* alpha-MoB, -4.5% uniaxial deformation along [001]: mBEEF DOS within ~0.2 eV of EF 0.309 states/eV per atom, energy difference ΔE with respect to the unstrained lattice 35.39 meV per atom, uniaxial stress (tension positive) -25.69 GPa
* L12 Cu3Al: PBEsol cell volume per atom 12.0 A^3/atom